First-principles data

- intermetallic Sc₄Pt₃Ga [#166], temperature: 1500, phases: crystal: DFT (r2SCAN) V_cryst (AIMD, 1500 K) 19.22 A^3/atom